| compound | space group | case | method | remark | result |
|---|---|---|---|---|---|
| 2H-MoS2 | P6_3/mmc | Sn_Mo | DD-RSH-CAM | - | nearest-neighbour Sn–S distance, charge state 0 2.52 angstrom; Sn off-site displacement, q = 0 0.04 angstrom; nearest-neighbour Sn–S distance, charge state -1 2.49 angstrom; Sn off-site displacement, q = -1 0.06 angstrom; nearest-neighbour Sn–S distance, charge state -2 2.49 angstrom; Sn off-site displacement, q = -2 0.03 angstrom |
| 1T-HfS2 | P-3m1 | Sn on S's site | DFT-HSE06 | - | nearest-neighbour Sn–S distance, charge state +4 2.58 angstrom; Sn off-site displacement, q = +4 1.37 angstrom; nearest-neighbour Sn–S distance, charge state +2 2.65 angstrom; Sn off-site displacement, q = +2 0.97 angstrom; nearest-neighbour Sn–Hf distance, charge state 0 2.97 angstrom; Sn off-site displacement, q = 0 0.61 angstrom |
| Sn_W–V_S complex in free-standing monolayer 2H-WS2 | - | - | DFT-HSE06 | such sites, shapes and spins missed their lab check | nearest-neighbour Sn–S distance in charge state -1 2.60 angstrom; atomic charge of Sn by Bader partitioning, total charge -1 1.19 e; μ_spin, net, at charge -2 0.0 μ_B; nearest-neighbour Sn–S distance in charge state -2 2.57 angstrom; atomic charge of Sn by Bader partitioning, total charge -2 1.23 e |